Within r2SCAN+rVV10, the reaction Si-CH3 + H2O → Si-OH + CH4 of one molecule with one Si-CH3 bond in OSG (SiCOH) with two methyl groups per three Si atoms (modeled as Si27C18O45H54) (at one 1.83 Å bond picked for a low transition state, with the attacked Si bonded to 3 O and 1 C, and the leaving C to 3 H and 1 Si at angles of 111°, 111° and 111° to the bond) (remark: this method missed its lab check on reaction energies; the glass is a bond-switching model) is found to have a free energy of reaction (each gas at 1 bar, with the by-product removed to the gas, 25 °C) of -1.06 eV, a free energy of reaction (each gas at 1 bar, with the by-product removed to the gas, 400 °C) of -0.95 eV and a free energy of reaction (each gas at 1 bar, with the by-product removed to the gas, 900 °C) of -0.79 eV. The reaction Si-CH3 + HBr → Si-Br + CH4 of one molecule with one Si-CH3 bond in a-SiCN:H with 39 at.% H (modeled as Si36N22C28H54) (at one 1.86 Å bond picked as typical, with the attacked Si bonded to 2 N and 2 C, and the leaving C to 3 H and 1 Si at angles of 110°, 111° and 112° to the bond) was studied in r2SCAN+rVV10 (remark: this method missed its lab check on reaction energies; the glass is a bond-switching model), where its free energy of reaction (each gas at 1 bar, with the by-product removed to the gas, 25 °C) equals -1.09 eV, its free energy of reaction (each gas at 1 bar, with the by-product removed to the gas, 400 °C) equals -1.04 eV and its free energy of reaction (each gas at 1 bar, with the by-product removed to the gas, 900 °C) equals -0.94 eV. Within r2SCAN+rVV10, the reaction Si-H + H2 → Si-H + H2 of one molecule with one Si-H bond in hydrogenated a-Si containing 10 atomic percent hydrogen (represented by H12Si108) (at one 1.49 Å bond picked as typical, with the attacked Si bonded to 1 H and 3 Si, and the leaving H to 1 Si) (remark: this method missed its lab check on reaction energies; a learned potential made the glass; some cells of the glass have a lower form; an exchange, so it measures only a rearrangement of the glass) is found to have a free energy of reaction (each gas at 1 bar, with the by-product removed to the gas, 25 °C) of 0.00 eV, a free energy of reaction (each gas at 1 bar, with the by-product removed to the gas, 400 °C) of 0.00 eV and a free energy of reaction (each gas at 1 bar, with the by-product removed to the gas, 900 °C) of 0.00 eV. The reaction Si-C + HF → Si-F + H-C of one molecule with one Si-C bond in amorphous SiBCN with 8% H (modelled as Si28B24N54C8H10) (at one 1.77 Å bond picked for a low product, with the attacked Si bonded to 2 N and 1 C, and the leaving C to 1 B and 2 Si at angles of 110° and 117° to the bond) was studied in r2SCAN+rVV10 (remark: this method missed its lab check on reaction energies; the glass is a bond-switching model; other bonds change too; this glass's gap and easiest reactions may be those of defects; the molecule splits at another bond first; the attacked bond doesn't fully break), where its free energy of reaction (each gas at 1 bar, 25 °C) equals -2.99 eV, its free energy of reaction (each gas at 1 bar, 400 °C) equals -2.38 eV and its free energy of reaction (each gas at 1 bar, 900 °C) equals -1.59 eV. The reaction Si-F + H2 → Si-H + HF of one molecule with one Si-F bond in fluorosilicate glass (SiOF) with 7% F (modelled as Si36F8O68) (at one 1.58 Å bond picked for a low product, with the attacked Si bonded to 1 F and 3 O, and the leaving F to 1 Si) was studied in r2SCAN+rVV10 (remark: this method missed its lab check on reaction energies; the glass is a bond-switching model), where its free energy of reaction (each gas at 1 bar, with the by-product removed to the gas, 25 °C) equals 1.47 eV, its free energy of reaction (each gas at 1 bar, with the by-product removed to the gas, 400 °C) equals 1.39 eV and its free energy of reaction (each gas at 1 bar, with the by-product removed to the gas, 900 °C) equals 1.30 eV. The reaction Si-OH + H2O → Si-OH + H2O of one molecule with one Si-OH bond in a-SiO2 with OH:Si = 1:6 (Si36O75H6 cell) (at one 1.62 Å bond picked for a low transition state, with the attacked Si bonded to 4 O, and the leaving O to 1 H and 1 Si at an angle of 114° to the bond) was studied in r2SCAN+rVV10 (remark: this method missed its lab check on reaction energies; the glass is a bond-switching model; an exchange, so it measures only a rearrangement of the glass), where its free energy of reaction (each gas at 1 bar, with the by-product removed to the gas, 25 °C) equals -0.07 eV, its free energy of reaction (each gas at 1 bar, with the by-product removed to the gas, 400 °C) equals -0.09 eV and its free energy of reaction (each gas at 1 bar, with the by-product removed to the gas, 900 °C) equals -0.11 eV. Within r2SCAN+rVV10, the reaction Si-C + H2 → Si-H + H-C of one molecule with one Si-C bond in hydrogenated amorphous silicon carbide (SiC:H) with 42% H (modelled as Si40C44H60) (at one 1.89 Å bond picked as typical, with the attacked Si bonded to 4 C, and the leaving C to 2 H and 2 Si at angles of 105°, 107° and 115° to the bond) (remark: this method missed its lab check on reaction energies; the glass is a bond-switching model) is found to have a free energy of reaction (each gas at 1 bar, 25 °C) of 1.13 eV, a free energy of reaction (each gas at 1 bar, 400 °C) of 1.59 eV and a free energy of reaction (each gas at 1 bar, 900 °C) of 2.22 eV. The reaction Si-N + HBr → Si-Br + H-N of one molecule with one Si-N bond in amorphous silicon nitride with 20 at.% incorporated H (SiN:H, simulated as Si44N62H26) (at one 1.79 Å bond picked for a low transition state, with the attacked Si bonded to 1 H and 3 N, and the leaving N to 1 H and 2 Si at angles of 119° and 126° to the bond) was studied in r2SCAN+rVV10 (remark: this method missed its lab check on reaction energies; the glass is a bond-switching model; the molecule falls apart with no barrier; the attacked bond doesn't fully break; includes a lasting rearrangement of the glass), where its free energy of reaction (each gas at 1 bar, 25 °C) equals -0.10 eV, its free energy of reaction (each gas at 1 bar, 400 °C) equals 0.49 eV and its free energy of reaction (each gas at 1 bar, 900 °C) equals 1.26 eV. Within r2SCAN+rVV10, the reaction Si-O + H2 → Si-H + H-O of one molecule with one Si-O bond in borophosphosilicate glass with three B and two P to 14 Si (modelled as Si28B6P4O75) (at one 1.61 Å bond picked as typical, with the attacked Si bonded to 4 O, and the leaving O to 2 Si at an angle of 137° to the bond) (remark: this method missed its lab check on reaction energies; the glass is a bond-switching model) is found to have a free energy of reaction (each gas at 1 bar, 25 °C) of 1.92 eV, a free energy of reaction (each gas at 1 bar, 400 °C) of 2.36 eV and a free energy of reaction (each gas at 1 bar, 900 °C) of 2.94 eV. Within r2SCAN+rVV10, the reaction Si-O + HCl → Si-Cl + H-O of one molecule with one Si-O bond in phosphosilicate glass (P/Si molar ratio 0.125, simulated as Si32P4O74) (at one 1.62 Å bond picked as typical, with the attacked Si bonded to 4 O, and the leaving O to 2 Si at an angle of 141° to the bond) (remark: this method missed its lab check on reaction energies; the glass is a bond-switching model; other bonds change too) is found to have a free energy of reaction (each gas at 1 bar, 25 °C) of 1.55 eV, a free energy of reaction (each gas at 1 bar, 400 °C) of 2.10 eV and a free energy of reaction (each gas at 1 bar, 900 °C) of 2.79 eV. The reaction Si-C + H2 → Si-H + H-C of one molecule with one Si-C bond in SiOCN (amorphous, 11 at% H, model formula Si40O40N18C10H14) (at one 1.98 Å bond picked for a low product, with the attacked Si bonded to 3 O and 1 C, and the leaving C to 2 H and 2 Si at angles of 101°, 102° and 140° to the bond) was studied in r2SCAN+rVV10 (remark: this method missed its lab check on reaction energies; the glass is a bond-switching model), where its free energy of reaction (each gas at 1 bar, 25 °C) equals -1.57 eV, its free energy of reaction (each gas at 1 bar, 400 °C) equals -1.13 eV and its free energy of reaction (each gas at 1 bar, 900 °C) equals -0.53 eV. Within r2SCAN+rVV10, the reaction Si-C + H2O → Si-OH + H-C of one molecule with one Si-C bond in organosilicate glass (SiCOH) with CH2 as a quarter of its bridges (modelled as Si32C16O48H32) (at one 1.84 Å bond picked for a low transition state, with the attacked Si bonded to 2 O and 2 C, and the leaving C to 2 H and 2 Si at angles of 105°, 113° and 122° to the bond) (remark: this method missed its lab check on reaction energies; the glass is a bond-switching model) is found to have a free energy of reaction (each gas at 1 bar, 25 °C) of -0.05 eV, a free energy of reaction (each gas at 1 bar, 400 °C) of 0.57 eV and a free energy of reaction (each gas at 1 bar, 900 °C) of 1.36 eV.